First-principles data

compound  symmetry  system  theory  result
MgSn5O6  Cm  +0.8% uniaxial strain along [010]  DFT-PBE  lattice parameter a 11.40 Å; lattice parameter b 5.525 Å; c-axis lattice parameter 7.402 Å; crystallographic density Dx 5.232 g cm⁻³; average distance from each atom to its closest neighbor 2.144 Å; shortest bond length from Sn to its first coordination sphere 2.234 Å
NbTa2O6 (niobium tantalum oxide)  P-3m1  (0001) biaxial strain, ε = -2.4%  DFT-PBE  lattice parameter a 3.540 Å; c-axis lattice parameter 8.564 Å; crystallographic density Dx 9.843 g cm⁻³; average distance from each atom to its closest neighbor 2.111 Å; shortest bond length from Ta to its first coordination sphere 2.055 Å; maximum distance from Ta to its first-shell neighbors 2.193 Å
PdAuAg6 intermetallic  P4/mmm  -  DFT (r2SCAN)  lattice parameter a 4.081 Å; c-axis lattice parameter 8.156 Å; crystallographic density Dx 11.62 g cm⁻³; average distance from each atom to its closest neighbor 2.868 Å; shortest bond length from Pd to its first coordination sphere 2.862 Å; maximum distance from Pd to its first-shell neighbors 2.886 Å
Co2Ni3Si10 (cobalt nickel silicide)  R-3m  (0001) biaxial strain, ε = -0.8%  DFT-PBEsol  lattice parameter a 3.743 Å; c-axis lattice parameter 46.67 Å; crystallographic density Dx 5.056 g cm⁻³; average distance from each atom to its closest neighbor 2.279 Å; shortest bond length from Ni to its first coordination sphere 2.286 Å; maximum distance from Ni to its first-shell neighbors 2.406 Å
SrPbTi2O6  P4/mmm  -  DFT-PBE  lattice parameter a 3.954 Å; c-axis lattice parameter 7.915 Å; crystallographic density Dx 6.530 g cm⁻³; average distance from each atom to its closest neighbor 2.136 Å
HfNbV2O8 (hafnium niobium vanadium oxide)  P2/m  (001) biaxial strain, ε = +3%  DFT (LDA)  lattice parameter a 4.749 Å; lattice parameter b 3.101 Å; c-axis lattice parameter 8.861 Å; crystallographic density Dx 6.378 g cm⁻³; average distance from each atom to its closest neighbor 1.952 Å; shortest bond length from Hf to its first coordination sphere 2.047 Å
Ga2Al2N3As  Cm  -  DFT (LDA)  lattice parameter a 12.30 Å; lattice parameter b 3.318 Å; c-axis lattice parameter 5.733 Å; crystallographic density Dx 4.929 g cm⁻³; average distance from each atom to its closest neighbor 1.994 Å; cell angle beta (conventional cell) 116.6 degrees
Tl2V4O9 (thallium vanadium oxide)  C2/m  -  PBE+U  lattice parameter a 19.47 Å; lattice parameter b 3.890 Å; c-axis lattice parameter 11.90 Å; cell angle beta (conventional cell) 108.5 degrees
InCuO  Cmme  -  DFT-PBE  lattice parameter a 6.013 Å; lattice parameter b 8.351 Å; c-axis lattice parameter 4.460 Å; crystallographic density Dx 5.765 g cm⁻³; average distance from each atom to its closest neighbor 2.027 Å
ScAlN2 (scandium aluminum nitride)  P4/mmm  at 3 GPa  DFT-PBE  lattice parameter a 3.049 Å; c-axis lattice parameter 4.331 Å; crystallographic density Dx 4.122 g cm⁻³; average distance from each atom to its closest neighbor 2.156 Å; shortest bond length from Sc to its first coordination sphere 2.156 Å; maximum distance from Sc to its first-shell neighbors 2.166 Å
TaNb3VN5 (tantalum niobium vanadium nitride)  Cm  -  DFT (r2SCAN)  lattice parameter a 7.593 Å; lattice parameter b 2.919 Å; c-axis lattice parameter 9.880 Å; crystallographic density Dx 9.241 g cm⁻³; average distance from each atom to its closest neighbor 2.164 Å; cell angle beta (conventional cell) 107.7 degrees
CdHgBe2S4 (cadmium mercury beryllium sulfide)  P3m1  -  DFT-PBEsol  lattice parameter a 3.730 Å; c-axis lattice parameter 12.75 Å; crystallographic density Dx 4.964 g cm⁻³; average distance from each atom to its closest neighbor 2.230 Å; shortest bond length from Cd to its first coordination sphere 2.461 Å; maximum distance from Cd to its first-shell neighbors 2.477 Å